Simulation summary

## monoclinic BaZrAl4SiGe3 (Pm, No. 6)
vdW-DF-C09 results
energy of mixing from BaZrAl4Ge4 and BaZrAl4Si4 in the P2/m structure: 3.512 meV/atom